With r2SCAN meta-GGA, we obtain for F1 S2 Sc1 Sr1 (P4/mmm, #123) an EFG tensor eigenvalue V_zz for Sr of -0.71 ×10²¹ V/m², a Sr-site field-gradient asymmetry parameter of 0.00, a modulus of the strontium nuclear quadrupole coupling e²Qq/h of 5.25 MHz, a highest nuclear quadrupole resonance frequency of strontium of 0.875 MHz, an EFG tensor eigenvalue V_zz for Sc of -1.74 ×10²¹ V/m² and a Sc-site field-gradient asymmetry parameter of 0.00.
Calculations on ScRh2PtB (P4/mmm) with r2SCAN meta-GGA yield an interband contribution to ε_2 at 0.5 eV of 13, an interband contribution to ε_2 at 0.75 eV of 16, an interband contribution to ε_2 at 1 eV of 21, an interband contribution to ε_2 at 1.25 eV of 33, an interband contribution to ε_2 at 1.5 eV of 34 and an interband contribution to ε_2 at 2 eV of 27.
With r²SCAN+rVV10, we obtain for Br6 Ca1 I2 Pb3 (C2/m, #12) a ⟨q_Bader⟩(Ca) of 1.57 e, a ⟨q_Bader⟩(Pb) of 1.15 e, a ⟨q_Bader⟩(I) of -0.49 e and a ⟨q_Bader⟩(Br) of -0.67 e.
With r2SCAN meta-GGA, we obtain for the V-Cr-Co compound V₄Cr₃Co (Pmmm, #47) a saturation magnetization of 0.14 T and a spin polarization at E_F of -27 %.